First-principles data

Ag1 Cu1 Pb1 Si1 Te4 (space group I4̄) was studied in OFR2, where its formation energy equals -0.1 eV atom⁻¹. Al6 Ir1 La1 (space group P4/mmm) was studied in PET-MAD-S 1.6 (machine-learned potential), where its formation energy equals -0.6 eV atom⁻¹. PtNiB2 (space group Pmn21) was studied in PBEsol, where its formation energy equals -0.1 eV atom⁻¹. Within r2SCAN+D3(BJ), Mg2BiAsO6 (space group Cmcm) (remark: doubtful: it includes the strain energy of another functional's geometry) is found to have a formation energy of -2.1 eV atom⁻¹. Within r2SCAN+SOC, Ag3 Zr2 (space group P4/nmm) is found to have a formation energy of -0.1 eV atom⁻¹. Cs1 Hg1 O2 Rb1 (space group I4mm) was studied in r2SCAN, where its formation energy equals -1.1 eV atom⁻¹. Within PBEsol, Au2 Cu1 In6 Pd3 (space group R3̄) is found to have a formation energy of -0.3 eV atom⁻¹. Within r2SCAN+D4, BeZnSe2 (space group I-42d) is found to have a formation energy of -0.9 eV atom⁻¹. Within PBEsol, Al3 Co1 Sc3 Sn2 (space group P6̄2m) is found to have a formation energy of -0.6 eV atom⁻¹. Au2 Lu1 Rh1 (space group P4/mmm) was studied in PET-OMat-S (machine-learned potential), where its formation energy equals -0.8 eV atom⁻¹. Pb3ZnSeTe3 (space group Cm) was studied in PBEsol, where its formation energy equals -0.3 eV atom⁻¹. Li2 O2 Sr1 (space group P3̄m1) was studied in RPA@r2SCAN (remark: doubtful: it includes the strain energy of another functional's geometry), where its formation energy equals -2.4 eV atom⁻¹. Within HSE06, Hf3 N4 Sc1 (space group Cmmm) is found to have a formation energy of -1.9 eV atom⁻¹. Si1 Ti5 (space group R32) was studied in PBEsol, where its formation energy equals -0.3 eV atom⁻¹. Within r2SCAN, Ag1 Au2 Mo1 (space group P4/mmm) is found to have a formation energy of 0.1 eV atom⁻¹. Ge1 Nb2 Ni2 Si1 (space group P4mm) was studied in r2SCAN+rVV10, where its formation energy equals -0.6 eV atom⁻¹. Br1 Cs1 O6 Ti1 (space group P312) was studied in r2SCAN+D3(BJ), where its formation energy equals -1.2 eV atom⁻¹. Within r2SCAN, Hf1 O1 Sc2 (space group Cmmm) is found to have a formation energy of -1.6 eV atom⁻¹. Bi1 Br1 Zn1 (space group Cmcm) was studied in SevenNet-l3i5+D3(BJ) (machine-learned potential) (remark: doubtful: it relaxed to a cell whose proportions differ from the given one's by over 8%), where its formation energy equals -0.3 eV atom⁻¹. Within TPSS, C1 Si6 Sn1 (space group Cm) (remark: doubtful: it includes the strain energy of another functional's geometry) is found to have a formation energy of 0.3 eV atom⁻¹. Within r2SCAN+rVV10, Fe2 Mn2 Ni1 (space group I4mm) (remark: doubtful: it includes the strain energy of another functional's geometry) is found to have a formation energy of 0.0 eV atom⁻¹. Within HSE06, CaTaNO2 (space group P4mm) is found to have a formation energy of -2.4 eV atom⁻¹. Within r2SCAN-L, Mo2 Pd1 V3 (space group P4/mmm) (remark: doubtful: it includes the strain energy of another functional's geometry) is found to have a formation energy of -0.1 eV atom⁻¹. Within PBEsol, Cs1 Li1 Se1 (space group P4/nmm) is found to have a formation energy of -1.2 eV atom⁻¹. Ag1 Cs4 Cu3 (space group Pmm2) was studied in r2SCAN+SOC, where its formation energy equals 0.3 eV atom⁻¹. Within vdW-DF, B2 Fe3 Ni1 (space group Fmm2) (remark: doubtful: it includes the strain energy of another functional's geometry) is found to have a formation energy of -0.2 eV atom⁻¹. Within r2SCAN+D3(BJ), In1 S3 Si1 (space group C2/m) is found to have a formation energy of -0.7 eV atom⁻¹. Cs1 Mg1 N3 O6 (space group R3) was studied in SevenNet-0 (machine-learned potential), where its formation energy equals -0.9 eV atom⁻¹. Cd1 Mg1 O6 Te1 Zn1 (space group R3) was studied in RPA@r2SCAN, where its formation energy equals -1.8 eV atom⁻¹. Mg2 Ru2 Y1 (space group I4/mmm) was studied in LDA (remark: doubtful), where its formation energy equals 0.1 eV atom⁻¹. Al1 B4 N5 (space group Imm2) was studied in r2SCAN, where its formation energy equals -1.2 eV atom⁻¹. Within SevenNet-l3i5 (machine-learned potential), Al2 In1 Ni1 Ti3 Zn2 (space group Amm2) is found to have a formation energy of -0.4 eV atom⁻¹.